Simulation summary

A (10-10)-oriented slab of Pd2Ga2Al (about 11 Å thick (on the ordered crystal's own axes), with Sn for the outermost Ga) was studied in r²SCAN, where its work function equals 4.6 eV.
Within r²SCAN, a neutral O interstitial in NaBaNb2O6 (Cmmm) (30-atom cell) is found to have a density of states within about 0.4 eV of the Fermi level of 0.114 states/eV per atom.